Formula	Symmetry	System	lab value	Functional	Remark	Specific surface energy [J/m²]
Pd4 Sc2 Y1 Zn1	R3̄m, #166	(112̄0) facet, 9.1 Å film	-	GGA-PBEsol	-	1.26
Ni3 Pt1	I4/mmm, #139	(100) facet, 9.0 Å film	-	EAM (force field)	-	2.30
α-Fe₂O₃	R3̄c, #167	(112̄0) facet, 7.0 Å film	Fe2O3 (R-3c): mean surface energy = 1.357 J/m²	rigid-ion Morse (force field)	-	3.73
Rh2 Ta1	I4₁/amd, #141	(101) facet, 7.6 Å film	-	r²SCAN	-	2.89
Mo2 Ta3 W1	P4/mmm, #123	(101) facet, 9.1 Å film	-	EAM (force field)	-	2.57
AuAg2Sn4	C2/m	(001) surface, 11.0 Å film	-	SevenNet-0 (machine-learned potential)	-	0.45
Ti2NiZn5	I4/mmm	(100) surface, 7.7 Å film	-	GGA-PBEsol	-	1.69
CdO	Pm-3n	(111) surface, 7.2 Å film	CdO (Fm-3m): mean surface energy = 0.5 J/m² (rough surface enthalpy from heat of dissolution of powder, heat of solution calorimetry)	BLYP	-	0.56
Ga4 Sr3	Immm, #71	(100) facet, 8.6 Å film	-	MACE-MPA-0 (machine-learned potential)	-	0.66
Mg1 Pd2	Pnma, #62	(100) facet, 10.9 Å film	-	GGA-PBEsol	-	1.62
Ni2 Pt1 Rh1	P4mm, #99	(110) facet, 5.7 Å film	-	vdW-DF2	doubtful: it includes the strain energy of another functional's geometry	1.63
Pb1 S1 Se1 Sn1	R3̄m, #166	(101̄0) facet, 6.0 Å film	-	HISS	doubtful: it includes the strain energy of another functional's geometry	0.26
Be1 N2 O1 Sr3	P4/mmm, #123	(110) facet, 5.3 Å film	-	GGA-PBEsol	-	0.56
Ga1 N1 Ti2	R3m, #160	(112̄0) facet, 4.4 Å film	-	PET-OMat-S (machine-learned potential)	-	2.01
Hg1 Se1 Sn1	P3m1, #156	(112̄0) facet, 4.1 Å film	-	r²SCAN	-	0.23
Al2 Ti1	P6₃/mmc, #194	(101̄0) facet, 13.2 Å film	-	HSE	doubtful: it includes the strain energy of another functional's geometry	1.65
RuIr4	I4/m	(110) surface, 12.8 Å film	-	optB88-vdW	doubtful: it includes the strain energy of another functional's geometry	3.46
Al1 Ga3 Zr3	C2/m, #12	(001) facet, 12.6 Å film	-	r²SCAN+D3(BJ)-ATM	doubtful: it includes the strain energy of another functional's geometry	2.12
Mn1 Nb2 Si2	P4/mbm, #127	(100) facet, 12.6 Å film	-	HISS	not the ground state; doubtful: it includes the strain energy of another functional's geometry	2.72
Al1 Cr1 Cu1	P4/nmm, #129	(100) facet, 8.8 Å film	-	HSE12s	doubtful: it includes the strain energy of another functional's geometry	2.30
Ru3 Sc1 Ti2	P4/mmm, #123	(101) facet, 11.7 Å film	-	GGA-PBEsol	-	2.78
Cu1 La3 Pt1	C2/m, #12	(010) facet, 4.0 Å film	-	GGA-PBEsol	-	0.96
Ag1 La2 Mg4 Pt1	Amm2, #38	(110) facet, 3.9 Å film	-	SCAN+rVV10	doubtful: it includes the strain energy of another functional's geometry	1.00
MnPd4Al5	P4/mmm	(110) surface, 4.3 Å film	-	r²SCAN	-	1.35
Au1 Pt3	Pmmm, #47	(110) facet, 6.9 Å film	-	GGA-PBEsol	-	1.64
Li1 N2 U1	I4₁/amd, #141	(001) facet, 11.0 Å film	-	HSE	doubtful: it includes the strain energy of another functional's geometry	0.77
Ba1 Ir1 Rh1 Si2	I4̄m2, #119	(100) facet, 6.1 Å film	-	r²SCAN	-	1.43
Au1 Cu1 Si2 Y2	P6̄m2, #187	(112̄0) facet, 6.3 Å film	-	r²SCAN+SOC	doubtful: it includes the strain energy of another functional's geometry	1.64
Mg5 O6 Zn1	P4̄m2, #115	(110) facet, 4.0 Å film	-	SevenNet-0 (machine-learned potential)	-	1.00
Al1 O5 Ti2	Cmcm, #63	(001) facet, 14.5 Å film	-	HSE	doubtful: it includes the strain energy of another functional's geometry	1.58
As4 Ga2 In3 Sb1	Cm, #8	(010) facet, 4.2 Å film	-	PET-OMat-S (machine-learned potential)	-	0.37
Al1 Ga1 Ti1	I4₁/amd, #141	(001) facet, 6.0 Å film	-	PET-OMat-S (machine-learned potential)	-	1.58